Crystal; Symmetry; System; Theory; Result
NiPt2Ti (111) surface; P4/mmm; NM calculation; r²SCAN; surface energy 2.00 J/m²
PtTe; R-3m; -; r2SCAN+D4; "shear modulus 23 GPa; Young's modulus 60 GPa"
ordered GeTe0.75S0.25; R-3m; temperature: 600, bands: hse06, carriers: holes, doping: 19; strained cells' stresses (r2SCAN+rVV10); longitudinal modulus, as AMSET was given it 53 GPa
O6P2SZr; I-42d; -; r2SCAN+rVV10; calculated band gap 2.81 eV